DFT results

Within r2SCAN ΔSCF, Na on Cu's site in Cu2O in Pn-3m (charge 0, atom: Cu with 2 O at 1.83 to 1.84 Å, 3.1 Å from the defect) (remark: such values missed their lab check, which had only other elements) is found to have a change in copper 2p binding energy from its perfect-crystal value of 0.16 eV, an initial-state component of the copper 2p XPS chemical shift, referenced to the defect-free host of 0.09 eV and a final-state contribution to the Cu 2p core-level shift relative to the perfect crystal of 0.07 eV.
Within HSE06 ΔSCF on r2SCAN geometries, Al on Si's site next to interstitial Cu in diamond cubic Si in Fd-3m (charge 0, atom: Cu with 1 Al at 2.37 Å and 9 Si at 2.48 to 2.85 Å, part of the defect) (remark: such values missed their lab check, which had only other elements; one k-point can split like atoms by about 0.3 eV) is found to have a Cu 2p core-level shift with respect to the copper interstitial in the +1 charge state of -0.57 eV.